DFT results

ZrS2, two-dimensional crystal
functional: hybrid DFT (HSE06)
calculated widest DOS gap near the Fermi level E_F: 2.046 eV
calculated HOMO-LUMO gap: 2.046 eV

orthorhombic SnGe2SiO8 (No. 65), point defect Li_i^×, 24 atoms per supercell
functional: DFT (r2SCAN)
calculated widest DOS gap near the Fermi level E_F: 2.751 eV
calculated HOMO-LUMO gap: 0.000 eV

trigonal ordered In0.375Ga0.625Se (No. 156), point defect Pb_Ga (site 4 of 5), 1 out of 15
functional: HSE06+D3(BJ)
remark: doubtful
calculated widest DOS gap near the Fermi level E_F: 0.316 eV
net spin magnetisation per cell: 1 Bohr magnetons

triclinic InGa3TeSe3 (No. 1), point defect Se_Te^× (site 1 of 2), 32 atoms per supercell
functional: HSE06+D3(BJ)
calculated widest DOS gap near the Fermi level E_F: 1.319 eV
calculated HOMO-LUMO gap: 1.319 eV

scheelite-type ZrGeO4, point defect Zn_Zr, 1 out of 8
functional: DFT-PBEsol
calculated widest DOS gap near the Fermi level E_F: 3.788 eV
calculated HOMO-LUMO gap: 0.000 eV

orthorhombic ordered ZnS0.625Se0.375 (No. 25), point defect As_Se (site 2 of 2), 1 out of 6
functional: r2SCAN+D3(BJ)
calculated widest DOS gap near the Fermi level E_F: 1.571 eV
calculated HOMO-LUMO gap: 0.000 eV

AgCd2AlSe4 (I-42m)
functional: hybrid DFT (HSE06)
calculated widest DOS gap near the Fermi level E_F: 1.823 eV
calculated HOMO-LUMO gap: 1.823 eV

Cd3ZnS3Te (P3m1), Au substituting for Zn, 1 in 4
functional: r2SCAN+rVV10
remark: doubtful: the moment doesn't fit the electron count, so bands are partly filled on this k-mesh
calculated widest DOS gap near the Fermi level E_F: 0.767 eV
calculated HOMO-LUMO gap: 0.000 eV

Ca2Al2O5 (Ima2), Ag substituting for Ca, 1 in 8
functional: PBEsol+D3(BJ)
calculated widest DOS gap near the Fermi level E_F: 2.921 eV
calculated HOMO-LUMO gap: 0.298 eV

AlPSSe3 (P1), Br substituting for S, 1 in 8
functional: hybrid DFT (HSE06)
calculated widest DOS gap near the Fermi level E_F: 1.248 eV
calculated HOMO-LUMO gap: 1.248 eV
net spin magnetisation per cell: 1 Bohr magnetons
maximum local spin moment: 0.269 Bohr magnetons

tetragonal Al5NP4 (No. 82), point defect N_P^×, 30 atoms per supercell
functional: M05-2X
calculated widest DOS gap near the Fermi level E_F: 4.299 eV
calculated HOMO-LUMO gap: 4.299 eV

monoclinic Ba2YB2O6Cl (No. 11), point defect v_O^× (site 3 of 4), 48 atoms per supercell
functional: hybrid DFT (HSE06)
remark: doubtful
calculated widest DOS gap near the Fermi level E_F: 3.044 eV

rhombohedral FrRb2Ag3Sb2 (No. 166), point defect v_Fr^×, 32 atoms per supercell
functional: revPBE0
calculated widest DOS gap near the Fermi level E_F: 1.730 eV
maximum local spin moment: 0.075 Bohr magnetons

KAg2SbSe4 (I-42m)
functional: mTASK
calculated widest DOS gap near the Fermi level E_F: 1.365 eV
calculated HOMO-LUMO gap: 0.826 eV

monoclinic Pb4SSeTe2 (No. 10), point defect v_Pb^× (next to 1 S, 2 Se and 3 Te), 32 atoms per supercell
functional: hybrid DFT (HSE06)
calculated widest DOS gap near the Fermi level E_F: 1.019 eV
calculated HOMO-LUMO gap: 0.000 eV

monoclinic Ca3N2 (No. 12)
functional: DFT (r2SCAN)
calculated widest DOS gap near the Fermi level E_F: 1.924 eV
calculated HOMO-LUMO gap: 1.924 eV
experiment: Ca3N2 (α, anti-bixbyite, Ia-3): band gap = 1.55 eV